Within r²SCAN on HSE06 geometries, the Hf–Mg complex (Hf_{In}–Mg_{In}) in cubic In2O3 (charge +1, spin 1/2, on the In site with 6 O at a mean 2.18 Å and the In site with 6 O at a mean 2.19 Å, about C1 symmetry, nucleus: In with 6 O at 2.12 to 2.32 Å, 4.82 Å from the atom with the most spin) (remark: the isotropic part lacks core polarization) is found to have a Fermi contact hyperfine parameter a of ¹¹⁵In of -80.6 MHz and a ¹¹⁵In dipolar hyperfine coupling T (A∥ = A_iso + 2T) of 2.01 MHz.
Within r²SCAN on HSE06 geometries, In on Zn's site next to N on O's site in wurtzite ZnO [P63mc] (charge +1, spin 1/2, about C1 symmetry, nucleus: In with 3 O at 2.05 to 2.07 Å and 1 N at 2.07 Å, part of the defect, 2.07 Å from the atom with the most spin) (remark: the isotropic part lacks core polarization) is found to have a Fermi contact hyperfine parameter a of ¹¹⁵In of -199 MHz and a ¹¹⁵In dipolar hyperfine coupling T (A∥ = A_iso + 2T) of 3.43 MHz.